Q: What does HSE06 give for CaPtWO6 (P312)?
A: The calculated smallest direct gap is 3.641 eV.

Task: estimate the SevenNet-0 (machine-learned potential) result for SrRuP (P4/nmm) (biaxially strained by -2.4% in the (001) plane, cell otherwise fixed).
Answer: lowest optical phonon at the zone centre (negative if imaginary) 71.88 cm⁻¹

Q: What does HISS give for TaW3Ag2 (Cmmm)?
A: The density of states within about 0.2 eV of the Fermi level is 0.484 states/eV per atom.

Task: estimate the r2SCAN result for Ti2CN (P-3m1).
Answer: energy of formation -1.51 eV per atom

Q: What does PET-OMat-S (machine-learned potential) give for Ti3FeRh2 (P4/mmm)?
A: The energy of formation is -0.63 eV per atom.

Task: estimate the LDA result for VNbC (R3m).
Answer: density of states within about 0.2 eV of the Fermi level 0.867 states/eV per atom and mean Fermi velocity 2.645 10⁵ m/s

Task: estimate the HSE06 result for Ni2Cu3Al2 (C2/m).
Answer: density of states within about 0.4 eV of the Fermi level 0.263 states/eV per atom

Task: estimate the PET-OMat-S+D3(BJ) (machine-learned potential) result for Sn2TeSe4S2 (C2).
Answer: energy of formation -0.30 eV per atom

Q: What does r2SCAN give for Ge5S4Te (R-3m)?
A: The volume is 21.0 Å³ per atom.

Task: estimate the MS-B86bl result for ScInN2 (P3m1) (uniaxial strain ε = -3% along [1-100]).
Answer: energy relative to the unstrained cell 5.343 meV/atom and uniaxial stress, positive in tension -3.683 GPa

Q: What does PBEsol give for Ti2Pt2NiCuZn2 (P-4m2)?
A: The lowest optical phonon at the zone centre (negative if imaginary) is 45.20 cm⁻¹.

Task: estimate the r2SCAN result for MgIr2In (Fm-3m).
Answer: bulk modulus 185 GPa